compound & space group & theory & remark & result \\
\hline
Zr$_2$Na$_4$Si$_3$O$_{12}$ & R$\bar{3}$c, no. 167 & HSE06 hybrid DFT & - & calculated smallest direct gap 6.10 eV; calculated band gap including spin-orbit coupling 6.10 eV \\
CrRb$_3$F$_6$ & Fm$\bar{3}$m, no. 225 & r²SCAN+U & - & calculated smallest direct gap 4.30 eV \\
Sr3GeO5 & I4cm & HSE06 hybrid DFT & - & calculated smallest direct gap 4.45 eV; calculated band gap including spin-orbit coupling 4.45 eV \\
half-Heusler IrTiAs & F$\bar{4}$3m, no. 216 & HSE06 hybrid DFT & - & calculated smallest direct gap 1.55 eV; calculated band gap including spin-orbit coupling 1.42 eV; calculated minimum direct band gap with spin-orbit coupling 1.42 eV \\
ZnSiAsP & Cc, no. 9 & HSE06 hybrid DFT & - & calculated smallest direct gap 1.81 eV; calculated band gap including spin-orbit coupling 1.79 eV \\
SnTiCsBr$_6$ & C2, no. 5 & HSE06 hybrid DFT & - & calculated smallest direct gap 2.51 eV; calculated band gap including spin-orbit coupling 2.50 eV \\
Tl2CrUS4 & P2/m & HSE06 hybrid DFT & - & calculated smallest direct gap 0.22 eV \\
SnTiS$_3$ & Pnma, no. 62 & HSE06 hybrid DFT & - & calculated smallest direct gap 0.84 eV; calculated band gap including spin-orbit coupling 0.82 eV; calculated minimum direct band gap with spin-orbit coupling 0.84 eV \\
Li2La3AmSb2O12 & P1 & r2SCAN meta-GGA & - & calculated smallest direct gap 0.76 eV; calculated band gap including spin-orbit coupling 0.48 eV \\
TaRhO$_4$ & Cmmm, no. 65 & HSE06 hybrid DFT & - & calculated smallest direct gap 1.21 eV; calculated band gap including spin-orbit coupling 1.27 eV; calculated minimum direct band gap with spin-orbit coupling 1.27 eV \\
AgLaSr$_2$Te$_4$ & P2/m, no. 10 & HSE06 hybrid DFT & - & calculated smallest direct gap 1.58 eV; calculated band gap including spin-orbit coupling 1.15 eV; calculated minimum direct band gap with spin-orbit coupling 1.33 eV \\
TlC$_6$OF$_5$ & P$\bar{1}$, no. 2 & GW (G0W0@r²SCAN) & - & calculated smallest direct gap 5.07 eV; Z(VBM) 0.80; quasiparticle renormalization factor Z at the CBM 0.84; calculated band gap including spin-orbit coupling 4.91 eV; calculated minimum direct band gap with spin-orbit coupling 5.00 eV \\
CsIn2NpBr6 & R3 & HSE06 hybrid DFT & - & calculated smallest direct gap 3.63 eV \\
C$_4$H$_{12}$Cu$_3$Mo$_2$N$_2$O$_{10}$ & P$\bar{1}$, no. 2 & HSE06 hybrid DFT & - & calculated smallest direct gap 3.52 eV \\
LiY4BiS8 & R3m & HSE06 hybrid DFT & - & calculated smallest direct gap 3.00 eV; calculated band gap including spin-orbit coupling 2.66 eV; calculated minimum direct band gap with spin-orbit coupling 2.67 eV \\
RbPt2O3 & R-3m & HSE06 hybrid DFT & - & calculated smallest direct gap 2.50 eV; calculated band gap including spin-orbit coupling 1.84 eV; calculated minimum direct band gap with spin-orbit coupling 2.44 eV \\
Cu2GeO3 & Cc & HSE06 hybrid DFT & - & calculated smallest direct gap 1.71 eV; calculated band gap including spin-orbit coupling 1.53 eV \\
AgPbSeF & P4/nmm & r2SCAN meta-GGA & - & calculated smallest direct gap 1.95 eV; calculated band gap including spin-orbit coupling 1.36 eV \\
KTl2NdI6 & R3 & HSE06 hybrid DFT & 4f levels left out & calculated smallest direct gap 3.76 eV; calculated band gap including spin-orbit coupling 3.52 eV; calculated minimum direct band gap with spin-orbit coupling 3.57 eV \\
Al$_5$Mn$_2$NaO$_{12}$ & Pbam, no. 55 & r²SCAN+U & - & calculated smallest direct gap 2.45 eV \\
HfBa$_2$SeS$_3$ & Immm, no. 71 & HSE06 hybrid DFT & - & calculated smallest direct gap 1.63 eV; calculated band gap including spin-orbit coupling 1.48 eV; calculated minimum direct band gap with spin-orbit coupling 1.55 eV \\
Sb$_3$AsS$_6$ & P2$_1$/m, no. 11 & r²SCAN+rVV10 & - & calculated smallest direct gap 0.59 eV; calculated band gap including spin-orbit coupling 0.43 eV \\
Y$_3$LiSiS$_7$ & P6$_3$, no. 173 & HSE06 hybrid DFT & - & calculated smallest direct gap 3.32 eV; calculated band gap including spin-orbit coupling 3.21 eV \\
CoZnGe$_2$O$_6$ & P$\bar{1}$, no. 2 & r²SCAN+U & - & calculated smallest direct gap 2.20 eV \\